Calculations on VRh (space group P4/mmm) (strained +3.38% in shear between [110] and [001]) with HISS yield a density of states within about 0.2 eV of the Fermi level of 0.724 states/eV per atom, a mean Fermi velocity of 6.369 10⁵ m/s, an energy relative to the unstrained cell of 4.103 meV/atom and a shear stress of 3.279 GPa. With PET-OMat-S (machine-learned potential), we obtain for YCu₂GeP (space group I4mm) a volume of 16.1 Å³ per atom. Calculations on Ta₅CN₄ (space group R3̄m) with DFT (r2SCAN) yield a lattice constant a of 3.128 Å, a lattice constant c of 38.10 Å, a density of 15.01 g/cm³, a mean distance to the nearest neighbour of 2.187 Å, a shortest distance from Ta to its first shell of neighbours of 2.164 Å and a longest distance from Ta to its first shell of neighbours of 2.285 Å. Calculations on MoP₂ (space group Cmc2₁) with DFT (r2SCAN) yield a volume of 14.8 Å³ per atom. With EAM (force field), we obtain for Ta₇W (space group C2/m) (strained +6.75% in shear between [010] and [001]) an energy relative to the unstrained cell of 23.34 meV/atom and a shear stress of 6.302 GPa. Calculations on C₈H₈OS₂ (space group P1̄) (biaxial ε∥ = +0.5%, (001) plane) with r2SCAN+D3(BJ) yield a longest distance from C to its first shell of neighbours of 1.503 Å and a strain normal to the (001) plane of -0.195 %. Calculations on Rb₂InBiBr₆ (space group Fm3̄m) (lattice fixed to that of Rb₂InBiI₆) with MGGAC yield a calculated smallest direct gap of 2.356 eV. Calculations on ZrIrCuAl (space group P-43m) with hybrid DFT (HSE06) (remark: doubtful: it includes the strain energy of another functional's geometry) yield an energy relative to the F-43m order of 68.62 meV/atom. Calculations on C₆H₁₄Fe₂N₄O₄Se₂ (space group P1̄) with HISS (remark: doubtful) yield an electron effective mass of 8.50 electron masses. Calculations on MgRuNi₂C (space group P4/mmm) with DFT (PBEsol) yield a formation energy of -0.14 eV per atom. Calculations on Hf₂ScN (space group P6₃/mmc) with hybrid DFT (HSE06) yield a formation energy of -0.91 eV per atom. With CHGNet 0.3.0 (machine-learned potential), we obtain for Mg₂AlSi₂ (space group Immm) (-1.6% [010] uniaxial strain) a volume of 18.7 Å³ per atom.